Simulation summary

hydrolysis of the Si–Ge bond in the SiGe cluster model Si(OH)F$_{2}$-GeH$_{3}$ by H2O in aqueous solution, associative route in pure H₂O, 3 explicit waters in addition to the reactants by ωB97M-V/C-PCM//B3LYP-D4 (remark: this method missed its lab check) -> Gibbs energy of the reactant complex relative to the separated reactants (25 °C) 17.1 kJ/mol, Gibbs energy of the first transition state relative to the separated reactants (Si-O forms and 2 H transfers, 25 °C) 63.2 kJ/mol, Gibbs energy of the first intermediate relative to the separated reactants (adduct, 25 °C) 38.1 kJ/mol, Gibbs energy of the second transition state relative to the separated reactants (Si-Ge breaks, 25 °C) 77.8 kJ/mol, Gibbs energy of the second intermediate relative to the separated reactants (with the bond broken and a new group on the center, 25 °C) 62.4 kJ/mol, Gibbs energy of the product complex relative to the separated reactants (25 °C) -88.0 kJ/mol
CuAu-ordered GaAlAs$_{2}$, iron interstitial defect, alloy with an ordered atomic arrangement by DD-RSH-CAM (remark: a lower state may be missing; a less sure level; less sure for a partly filled d or f shell; this method missed its lab check) -> transition level above valence band (+2/+1) 0.91 eV, transition level below conduction band (+2/+1) 1.11 eV
O2 Ti1 (space group P4$_{2}$/mnm, #136), rutile-type, [100] uniaxial tension, all other stress components relaxed by RPBE (remark: not checked against measurements; in r2SCAN an instability sets in before the peak) -> engineering tensile strain at the peak stress 25 %
hafnon (HfSiO$_{4}$), aluminum substituting for silicon adjacent to fluorine substituting for oxygen, charge +1, spin 1/2, about C1 symmetry, nucleus: Hf with 8 O at 2.05 to 2.29 Å, 2.2 Å from the atom with the most spin by PBEsol on HSE06 geometries (remark: the isotropic part lacks core polarization) -> isotropic ¹⁷⁷Hf hyperfine coupling a -9.02 MHz, axial ¹⁷⁷Hf hyperfine coupling b (A∥ = a + 2b) -0.36 MHz
Pd 6-atom cluster on α-cristobalite SiO$_{2}$(101) with 4.9 F per square nanometre, lowest in energy among the heaped or upright isomers by r2SCAN+rVV10 -> shortest Pd-Pd distance within the cluster 2.54 Å, shortest distance to a surface O atom 2.37 Å, net Bader charge on the cluster 0.10 e, net Hirshfeld spin moment on the cluster 2.1 μB, adhesion energy against the free cluster frozen in this shape (positive if bound) 1.08 eV
Mo(110), with half a layer of O in threefold hollows (2×1), one impact of a neutral 25 eV Ar atom, incident along the normal, aimed at a point 0.1 Å from the highest atom, which is O, on a line that passes 0.10 Å from O 1.1 Å above the top and 1.65 Å from Mo at the top, slab at 0 K by r2SCAN molecular dynamics (remark: not checked against measurements; one trajectory, not a mean) -> number of the slab's bonds left broken (between the atoms that remain, after relaxing) 3, number of new bonds in the slab (between the atoms that remain, after relaxing) 3
the gas-phase dissociative ionization e⁻ + SbCl2(OtBu) → SbCl2⁺ + OtBu + 2 e⁻ by ωB97M-V//ωB97X-D3(BJ) (remark: not checked against measurements) -> thermochemical threshold energy at 0 K 11.42 eV
monoclinic ZrO$_{2}$ (space group P2$_{1}$/c, #14), germanium substituting for zirconium adjacent to scandium substituting for zirconium, charge 0, spin 1/2, about C1 symmetry, nucleus: Zr with 7 O at 2.04 to 2.32 Å, 3.68 Å from the atom with the most spin by r2SCAN on HSE06 geometries (remark: a lower, rearranged state exists) -> quadrupole coupling eQVzz/h of ⁹¹Zr -29.8 MHz, net spin on the atom (in its Voronoi cell) -0.001 electrons
Ge(111):H with a single H on every topmost Ge atom, surface Ge atom (bonded to 3 Ge, and to Hf of the adsorbate; 0.3 Å above the adsorbate-free surface's top heavy atom) beside the adsorbed product of the step Ge-H* + Hf(NMe2)4 → Ge-Hf(NMe2)3* + HNMe2, adsorbate coverage of 0.80 per nm² by r2SCAN on r2SCAN+rVV10 geometries (remark: the product may have lower forms) -> Bader charge of Ge (ground state) -0.30 e, Bader charge of Ge (with the core hole, counting its charge) -0.55 e
near-interfacial V_O in Si$_{0.75}$Ge$_{0.25}$(001)/SiO$_{2}$/HfO$_{2}$ (Si$_{0.75}$Ge$_{0.25}$ pseudomorphic to Si), 0.3 Å into the Si0.75Ge0.25 from interface 1, the upper (001) face of Si0.75Ge0.25 against SiO2, total charge 0, reaction: Si-Si + H2 → Si-H + H-Si by HISS (remark: one path at one site in one model; not checked against measurements) -> forward barrier 2.55 eV, reverse barrier 1.86 eV, reaction energy (final less initial state) 0.69 eV
Si$_{4}$O$_{5}$N$_{2}$ in non-crystalline form, reaction Si-N + HCl → Si-Cl + H-N of one molecule with one Si-N bond, at one 1.84 Å Si–N bond selected for a low-energy product, attacked Si coordinated by 3 O and 1 N, leaving N by 3 Si at 110° and 142° to that bond by r2SCAN on r2SCAN+rVV10 geometries (remark: barely checked against measurements; a learned potential made the glass; probably about 0.2 eV too low, to judge by coupled cluster on molecules) -> transition-state energy (relative to the free gas and the empty glass) 2.01 eV, activation barrier (from the molecule's lowest state beside the bond) 0.08 eV
interstitial hydrogen near the interface of a HfO$_{2}$ layer on Ga-terminated GaAs(001), 0.1 Å into the GaAs from interface 2, the lower cation-terminated (001) face of GaAs against HfO2, bonded to 1 O at charge +1, bonded to 1 Ga + 1 Hf at charge -1 by HSE06 (remark: one site in one model) -> net spin moment (charge state -1) 0.00 μB, length of the H atom's shortest bond, to Ga (charge state -1) 1.617 Å, intrinsic atomic orbital (IAO) charge of the H atom (charge state -1) -0.17 e